DFT results

DFT (PBEsol) gives CaLu2O4 (Fd-3m) a formation energy from the elements of -3.42 eV/atom.
DFT (PBE) gives Sn₂Au₁₀Ba₅Cs₂ (R3̄m, No. 166) a formation energy from the elements of -0.64 eV/atom.